Simulation summary

1. cristobalite-like BPO4, vanadium-for-phosphorus substitution, 1/5 substitution: r2SCAN lattice parameter a 4.421 Å, unit cell dimension c 6.764 Å, average distance from the impurity site to the 4 nearest atoms 1.706 Å, relative change in volume per atom 4.668 %
2. GeSiO4 (C2221), N substituting for O (site 1 of 2), 6.25% N: HSE06@PBE (remark: doubtful) calculated max. energy gap near E_F 3.047 eV
3. vacancy-ordered double perovskite SnCs2Br6 (Fm-3m, #225), neutral vacant tin site, periodic cell with 36 atoms: HSE06@PBE (remark: doubtful: the run may have ended in a false, metastable or unconverged electronic or spin state) calculated max. energy gap near E_F 1.676 eV, calculated HOMO-LUMO energy gap ΔE_HL 1.676 eV, net spin magnetisation per cell 4 μ_B, largest on-site spin moment 0.534 μ_B
4. ZnNaP(100) surface (P4/nmm, #129), d_slab = 10.0 Å: PBE+D3(BJ) electron affinity 3.16 eV
5. TiWO4 (Pmmm, #47): PBE heat of formation -2.52 eV/atom
6. PtBe12 (I4/mmm, #139): PBE lattice parameter a 7.244 Å, unit cell dimension c 4.184 Å [lab value: a = 7.237, c = 4.252 Å (ThMn12 type)]
7. ScY2LaO6 (R3, #146): PW91 hole eff. mass (directional harmonic avg.) 2.005 m0
8. Zr2Si(101) surface (I4/mcm, #140), d_slab = 10.3 Å: LDA (remark: doubtful: it includes the strain energy of another functional's geometry) surface energy per unit area 2.26 J m⁻²
9. C15 Zn2Hf (Fd-3m, #227), neutral vacant zinc site, 24-atom cell, Hf-rich growth conditions: PET-OMat-S (machine-learned potential) E_f 1.36 eV
10. SnZrSi2O8 (Immm, #71): PBEsol (remark: doubtful: it includes the strain energy of another functional's geometry) heat of formation -2.53 eV/atom
11. AlGa2P3(11-20) surface (P3m1, #156), d_slab = 5.7 Å: LDA VBM depth below vacuum 5.66 eV
12. Ga4Ni3(001) surface (C2/m, #12), d_slab = 4.6 Å: PBEsol average DOS within approximately ±0.2 eV of the Fermi level 0.565 states/eV per atom